DFT results

Ru₂SbAsS₂ (P2₁, #4)
functional: LC-ωPBE
remark: doubtful: it includes the strain energy of another functional's geometry
formation energy referenced to the P21 phases of RuAsS and RuSbS: 15.44 meV per atom